{"compound": "bare a-InGaZnO4", "system": "surface O atom (bonded to Ga, and to C of the adsorbate; 0.4 Å above the adsorbate-free surface's top heavy atom) beside intact adsorbed CO2, adsorbed at a surface density of 0.86 × 10¹⁴ per cm²", "method": "r²SCAN ΔSCF on r²SCAN+rVV10 geometries", "remark": "its lab check passed, but had no case like this; one small patch, and a learned potential made the glass; a bond of the surface opens", "O 1s binding energy (referenced to the vacuum level of the adsorbate-free surface, calibrated to one measured line) [eV]": 538.00, "O 1s relative binding energy (substrate line set to zero) [eV]": 1.97, "ΔBE_initial(O 1s) vs. substrate peak [eV]": 0.64, "screening component of the substrate-referenced oxygen 1s binding-energy shift [eV]": 1.33}
{"compound": "gas-phase reaction Hf(MeCp)2Me(OMe) + NH3 → Hf(MeCp)2Me(NH2) + MeOH", "method": "ωB97M-V//PBE0-D3(BJ)", "remark": "not checked against measurements", "ΔH_298K for the reaction [kJ/mol]": 62.0, "ΔrG (298 K, 1 bar) [kJ/mol]": 59, "ΔrG (500 K, 1 bar) [kJ/mol]": 55, "ΔrG (700 K, 1 bar) [kJ/mol]": 50}
{"compound": "β-Ga2O3(010) slab with a fluorinated surface holding 11.6 F per nm²", "system": "ligand transfer F* + AlCl(CH3)2 → Cl* + AlF(CH3)2, which hands Cl to a top Ga atom (originally bonded to 3 F and 2 O; already with 2 Cl in place of as many F), 1.37 nm² supercell", "method": "r²SCAN+rVV10", "remark": "this method missed its lab check on barriers; a higher saddle may lie on the way; the surface is metastable, as it has a lower form", "reaction barrier with respect to the adsorbed reactant [eV]": 0.67, "ΔETS (relative to the separated reactants) [eV]": -1.49}
{"compound": "cubic MoZn7", "space_group": "#225", "system": "r²SCAN geometry", "method": "r²SCAN + Boltzmann transport with a constant relaxation time", "remark": "this method missed its lab check on Hall coefficients for a constant mean free path", "weak-field ordinary Hall coefficient at 295 K [×10⁻¹⁰ m³/C]": -6.03}
{"compound": "diamond cubic elemental silicon", "space_group": "#227", "system": "vanadium in an interstitial position, charge 0, spin 5/2, about Td symmetry, nucleus: Si with 4 Si at 2.35 to 2.36 Å, 5.95 Å from the atom with the most spin, mean of 12 alike", "method": "HSE06", "remark": "the ground state is unsure; the isotropic part lacks core polarization", "²⁹Si HFC Axx (principal value of smallest magnitude) [MHz]": -3.66, "intermediate-magnitude principal value of the ²⁹Si hyperfine tensor [MHz]": -3.68, "²⁹Si A-tensor eigenvalue of greatest magnitude [MHz]": -4.11}
{"compound": "single titanium solute atom on a substitutional site 2.3 Å below the (111) surface of platinum", "method": "BEEF-vdW on rescaled rev-vdW-DF2 geometries", "remark": "the same calculation in rev-vdW-DF2 missed its lab check on pure metals", "substitution energy of Ti for Pt relative to bulk Ti and bulk Pt [eV]": -4.03, "energy of segregation from the corresponding site 4.6 Å deep to this site (negative if favorable) [eV]": -0.22}
{"compound": "aqueous-phase rupture of the Hf–O linkage in Hf(OH)3-OHf(OH)3, a cluster mimicking HfO2, by HF2⁻ in the presence of NH4⁺", "system": "route starting with metal binding of the new group, in 1 M pre-associated etchant with 3 extra explicit solvent waters", "method": "LC-ωPBE-D3(BJ)/SMD//B3LYP-D4", "remark": "this method missed its lab check; the change with temperature is unreliable; the metal has fewer neighbors than in many solids, so may react far more easily than its film; the metal may hold too few waters; ωB97M-V's barriers on metals are below measured ones; forms with a further bridge, which can be much lower, were left out", "base-10 logarithm of the per-bond Eyring rate in s⁻¹ at 80 °C and a pre-associated etchant concentration of 1 mol L⁻¹": 0.4}
{"compound": "dissociation of adsorbed H2 into 2 adsorbed H atoms on Ru(0001) at an EtCp coverage of 1.3 nm⁻²", "system": "supercell area of 1.59 nm²", "method": "rev-vdW-DF2", "remark": "this method missed its lab check on clean surfaces' barriers; an adsorbed state may be short-lived", "activation energy from the adsorbed reactant [eV]": 0.05}
{"compound": "gas-phase ion-pair formation e⁻ + As(vinyl)2 → As(vinyl)⁻ + C2H3⁺ + e⁻", "method": "ωB97M-V//ωB97X-D3(BJ)", "remark": "not checked against measurements", "reaction threshold energy from thermochemistry at 0 K [eV]": 10.51}
{"compound": "HF on clean Cu(110)", "system": "molecular adsorption, coverage 0.93 nm⁻²", "method": "rev-vdW-DF2", "remark": "the same calculation in r2SCAN+rVV10 missed its lab check", "adsorption energy (negative if bound) [eV]": -0.24}
{"compound": "gas-phase dissociative electron attachment e⁻ + ZrMeCl3 → ZrMeCl2⁻ + Cl", "method": "CCSD(T)//ωB97X-D3(BJ)", "remark": "not checked against measurements; a ground state's spin is unsure", "reaction threshold energy from thermochemistry at 0 K [eV]": 3.93}
{"compound": "(0001)-oriented GaN with an otherwise H-terminated surface and one In in place of the nearest top atom of the same kind that is not bound to the reacting site", "system": "reaction CH3* + H* → CH4(g) (recombinative desorption) at two neighbouring top atoms (Ga-CH3 and Ga-H), H coverage of 3/4 monolayer, surface supercell of 1.05 nm²", "method": "transition-state theory on rev-vdW-DF2//r²SCAN+rVV10", "remark": "r2SCAN+rVV10 missed its lab check on barriers", "log10 k (k in s⁻¹) at 700 °C": 1.1, "log10 k (k in s⁻¹) at 900 °C": 3.1, "log10 k (k in s⁻¹) at 1100 °C": 4.6}
{"compound": "α-quartz silicon(IV) oxide", "system": "substitutional carbon impurity at the oxygen site, charge 0, spin 1, about C1 symmetry, nucleus: O with 2 Si at 1.60 to 1.61 Å, 2.77 Å from the atom with the most spin", "method": "HSE06", "smallest-magnitude principal value of the ¹⁷O hyperfine tensor [MHz]": -3.41, "oxygen-17 hyperfine interaction tensor eigenvalue with the middle absolute value [MHz]": -3.99, "¹⁷O principal hyperfine coupling constant (largest in magnitude) [MHz]": -8.60, "core correction A1c to the ¹⁷O Fermi-contact hyperfine coupling [MHz]": 1.27}
{"compound": "wurtzite GaN", "space_group": "P63mc", "system": "vacancy of Ga next to a vacancy of N, charge +2, spin 1, about Cs symmetry, nucleus: Ga with 4 N at 1.93 to 1.95 Å, 1.93 Å from the atom with the most spin, mean of 2 alike", "method": "HSE06", "remark": "the isotropic part lacks core polarization", "⁶⁹Ga isotropic hyperfine coupling [MHz]": -49.4, "dipolar hyperfine coupling T(⁶⁹Ga) (A∥ = A_iso + 2T) [MHz]": 0.40}
{"compound": "the reaction TiCpCl3* → TiCpCl2* + Cl* on Si-terminated C54-TiSi2(111)", "method": "optB88-vdW//rev-vdW-DF2", "remark": "the same calculation in rev-vdW-DF2 missed its lab check", "activation energy from the adsorbed reactant [eV]": 0.53, "energy of the activated complex relative to the reactant in the gas phase [eV]": -0.19}
{"compound": "5-fold site on the ScF3(100) surface", "system": "top Sc atom (originally bonded to 5 F) carrying 1 acac (the surface has 1 F fewer), 1.62 nm² supercell", "method": "r²SCAN+rVV10", "q_Bader(Sc) [e]": 2.27, "sum of the Bader charges of the ligands [e]": -0.61, "displacement of the Sc atom toward the vacuum [Å]": 0.08, "shortest Sc–surface bond length [Å]": 2.02, "number of bonds still linking the Sc atom to the surface": 5}
{"compound": "gaseous ZrCl3(OtBu)", "system": "name: (tert-butoxo)trichlorozirconium", "method": "ωB97M-V//ωB97X-D3(BJ)", "Zr 4d contribution to the orbital occupied by the extra electron at the optimized anion geometry [%]": 69, "Zr 5s contribution to the orbital occupied by the extra electron at the optimized anion geometry [%]": 14, "Cl 3p contribution to the orbital occupied by the extra electron at the optimized anion geometry [%]": 9, "fraction of the excess-electron orbital not spanned by the occupied free-atom shells at the anion equilibrium geometry [%]": 6, "RMS orbital radius of the additional electron in the relaxed negative ion [Å]": 1.7}
{"compound": "dissociation of Ta(NH3)F* into Ta(NH3)* and F* on N-terminated ε-TaN(10-11)", "method": "r²SCAN+rVV10//rev-vdW-DF2", "remark": "the same calculation in rev-vdW-DF2 missed its lab check", "activation energy from the adsorbed reactant [eV]": 1.02}
{"compound": "HF adsorbed on Si-terminated MnP-type RhSi(011) (axes b < a < c)", "method": "detailed balance with unit sticking on r²SCAN+rVV10//rev-vdW-DF2", "remark": "the same calculation in rev-vdW-DF2 missed its lab check on binding energies", "log10(kd/s⁻¹) for desorption at 200 °C": 10.4, "log10(kd/s⁻¹) for desorption at 300 °C": 11.0, "log10(kd/s⁻¹) for desorption at 400 °C": 11.3}
{"compound": "a free-standing (101) film of 8 cation layers cut from polar orthorhombic (Pca21) HfO2", "system": "polar axis c, with 3 HCl taken up on each face per 36 Å² cell, faces named by its polarization as cut", "method": "PBEsol on r²SCAN+rVV10 geometries", "remark": "not checked against measurements", "E_rel of the parent crystal (reference: bulk monoclinic P21/c) [meV per cation]": 60.0}
{"compound": "aqueous conversion of [Fe(C2H4NO2)(OH)(H2O)3]⁺ (octahedral, sextet, ligand bound by 1 amine N and 1 carboxyl O) to [Fe(C2H5NO2)(OH)2(H2O)3]⁺ (octahedral, sextet, ligand bound by 1 carboxyl O, protonated at amine N)", "system": "balanced by liquid water; ligand, in any protonation state: glycinate", "method": "ωB97M-V/SMD//B3LYP-D4 with no outer waters", "remark": "not checked against measurements", "standard Gibbs energy change (ΔG°, 25 °C) [kJ/mol]": 17.6}
{"compound": "amorphous In-Ga-Zn oxide (In:Ga:Zn = 4:2:3)", "system": "O atom (bonded to 4 In; 3.99 Å from the defect) at an O vacancy holding one H (charge +1; as H on metal; the missing O was bonded to 3 In and 1 Zn; nearest metals In at 2.1 Å, In at 2.3 Å, Zn at 2.3 Å, In at 2.4 Å and Zn at 3.2 Å)", "method": "r2SCAN", "remark": "such values missed their lab check; a learned potential made the glass", "oxygen-17 quadrupolar coupling C_Q [MHz]": -3.33, "ηQ": 0.31}
{"compound": "amorphous In-Ga-Zn oxide (In:Ga:Zn = 2:1:2)", "system": "In atom (neighbours O at 2.03, 2.13, 2.17 and 2.35 Å; nearest metal In at 3.00 Å; 2.27 Å from the defect) with the most spin in its sphere at an O vacancy (charge +1; the missing O was bonded to 2 In and 2 Zn; nearest metals In at 2.3 Å, In at 2.3 Å, Zn at 2.7 Å, Zn at 3.1 Å and In at 3.7 Å)", "method": "r2SCAN", "remark": "a learned potential made the glass; it may ionize in a larger cell; this form is never the stable one in HSE06", "s-projected atomic spin population (PAW sphere) [electrons]": 0.117, "l = 1 projected spin population in the atom's PAW augmentation sphere [electrons]": 0.060, "l = 2 spin population in the atom's PAW augmentation sphere [electrons]": -0.002}
{"compound": "c-CeO2(111) (fluorite, Fm-3m, free-standing slab, 2 cation layers)", "system": "unpassivated", "method": "one-shot HSE06 on r²SCAN+rVV10 orbitals and geometries", "remark": "this method missed its lab check; the k-mesh can miss a band edge", "bulk-referenced ionization potential (average of the two surfaces) [eV]": 7.21}